Computed values

Crystal  Space group  System  Theory  Remark  WF [eV]
TaMoS2Te2  -  Sc substituting for Ta in a sheet, 1 in 6  DFT-PBEsol  doubtful  4.77
VRh2Ga  I4/mmm, No. 139  (100) face, film 5.9 angstroms in thickness  SOGGA  -  4.48
Y2SnC  R-3m, No. 166  (11-20) face, film 7.2 angstroms in thickness  SOGGA  -  2.32
LuAu3  Pmmn, No. 59  (100) face, film 9.8 angstroms in thickness  WC  -  4.12
pyrite-type SnN2  -  (001) face, film 7.6 angstroms in thickness  DFT-PBEsol  -  4.07
Mg4Sc5Al  P4/mmm, No. 123  (110) face, film 5.0 angstroms in thickness  DFT-PBEsol  -  3.65
Cr2Pt6B  -  (111)-oriented film, thickness ≈ 14 Å, indices referred to the ordered cell  DFT-HSE06  -  5.63
WRh2Co  -  (100)-oriented film, approximately 8 Å in thickness, {0001}-oriented in the parent hexagonal frame, iridium in place of the outermost cobalt  DFT-PBEsol  -  5.44
YbPtGe  Pnma, No. 62  (010) face, film 8.7 angstroms in thickness  r2SCAN+D3(BJ)-ATM  -  3.93
HfZr2Ti2N5  I4mm  (110) surface, 8.9 Å film  N12  -  1.97
CaY3Zr2N6  C2/m, No. 12  (100) face, film 21.3 angstroms in thickness  DFT-r2SCAN  -  2.46
Pt3CuAl6  P3m1, No. 156  (11-20) face, film 4.2 angstroms in thickness  r2SCAN+SOC  -  4.73
MnSi2  -  (001)-oriented film, thickness ~15 Å, Sn replacing the outermost Si atoms  DFT (LDA)  -  4.99
BiSb2Te4  R-3m  sheet, 2 layers  BEEF-vdW  -  4.54
VMo6  R-3m, No. 166  (10-11) face, film 7.5 angstroms in thickness  DFT-HSE06  -  4.05
Y3Bi2S  P-3m1, No. 164  (10-10) face, film 14.6 angstroms in thickness  HSEsol  -  3.39
MgHf2Zr  P4mm, No. 99  (110) face, film 8.8 angstroms in thickness  rev-vdW-DF2  -  3.90
B19 NbPt  -  (100) face, film 6.9 angstroms in thickness  DFT-PBEsol  -  4.84
Pd4As  P-42_1c, No. 114  (001) face, film 11.3 angstroms in thickness  DFT-PBEsol  -  4.82
Pt2Ag3  I4/mmm, No. 139  (101) face, film 8.3 angstroms in thickness  r2SCAN+SOC  -  4.66
BaAuGe  P-6m2  (11-20) surface, 8.9 Å film  DFT (LDA)  -  2.95
BaCu2P2  P4/nmm, No. 129  (100) face, film 8.5 angstroms in thickness  DFT-PBEsol  -  3.77
SrMgNiGa  R3m, No. 160  (11-20) face, film 4.2 angstroms in thickness  MS-PBEl  -  3.15
AgCu3  R-3m, No. 166  (11-20) face, film 6.6 angstroms in thickness  BEEF-vdW  -  4.44
Mn2CoNi  I-4m2, No. 119  (100) face, film 3.5 angstroms in thickness  DFT-HSE06  -  3.50
Fe2AgS3  -  (001) film, about 11 Å thick, with Te for the outermost S  DFT (LDA)  -  4.98
TiNb2As  I-4, No. 82  (110) face, film 14.4 angstroms in thickness  DFT-PBEsol  -  3.58
TiS2  C2/m  sheet, 3 layers  DFT (LDA)  -  6.05
MoIr2  -  (001)-oriented film, approximately 11 Å in thickness, {0001}-oriented in the parent hexagonal frame, nickel in place of the outermost iridium  DFT-HSE06  -  4.51
DyNi2Ge2  I4/mmm, No. 139  (100) face, film 4.0 angstroms in thickness  DFT-PBEsol  -  4.25
Ti4Ru  R-3m, No. 166  (10-10) face, film 6.4 angstroms in thickness  DFT-HSE06  -  3.42
Ti3Ru  Immm, No. 71  (010) face, film 4.4 angstroms in thickness  DFT-HSE06  -  4.26